First-principles data

When interstitial O (2.6 Å into the electrode from the electrode's outer plane that the polarization points towards; nearest its centre are O at 0.0 Å, Ti at 1.9 Å and Ti at 1.9 Å) in a stack of orthorhombic Hf0.5Zr0.5O2 slab between the (111) surfaces of two TiN electrodes is calculated with PBEsol on r2SCAN geometries (remark: atoms' shifts narrowly missed their lab check; one small model of the interface; a lower structure may be missing; the stack's own moments are left out), the initial-state Ti 2p binding-energy shift caused by the defect (mean over 2 atoms 1.9 Å from the defect's centre, the lower in value of 2 sorts there) is -0.03 eV, the initial-state Ti 2p binding-energy shift caused by the defect (one atom 1.9 Å from the defect's centre, the higher in value of 2 sorts there) is 0.10 eV, the initial-state Ti 2p binding-energy shift caused by the defect (one atom 2.0 Å from the defect's centre) is 0.36 eV, the initial-state N 1s binding-energy shift caused by the defect (one atom 2.2 Å from the defect's centre, the lower in value of 2 sorts there) is -0.78 eV, the initial-state N 1s binding-energy shift caused by the defect (mean over 2 atoms 2.2 Å from the defect's centre, the higher in value of 2 sorts there) is -0.38 eV and the initial-state N 1s binding-energy shift caused by the defect (one atom 2.3 Å from the defect's centre) is -0.30 eV.
We ran PBEsol on r2SCAN geometries on interstitial O (2.3 Å into the electrode from the electrode's outer plane; nearest its centre are O at 0.0 Å, Ti at 2.1 Å and Ti at 2.1 Å) in a stack of monoclinic HfO2(010) between TiN(001) electrodes (remark: atoms' shifts narrowly missed their lab check; one small model of the interface; the stack has a lower, rebuilt form; includes a wider rearrangement of the stack; atoms move off their sites) and found that its initial-state Ti 2p binding-energy shift caused by the defect (one atom 2.1 Å from the defect's centre, the lower in value of 2 sorts there) is 0.00 eV, its initial-state Ti 2p binding-energy shift caused by the defect (one atom 2.1 Å from the defect's centre, the higher in value of 2 sorts there) is 0.15 eV, its initial-state Ti 2p binding-energy shift caused by the defect (one atom 2.2 Å from the defect's centre, the lower in value of 2 sorts there) is -0.07 eV, its initial-state Ti 2p binding-energy shift caused by the defect (mean over 2 atoms 2.2 Å from the defect's centre, the higher in value of 2 sorts there) is 0.10 eV, its initial-state N 1s binding-energy shift caused by the defect (one atom 2.5 Å from the defect's centre) is 0.66 eV and its initial-state Ti 2p binding-energy shift caused by the defect (one atom 2.8 Å from the defect's centre) is -0.07 eV.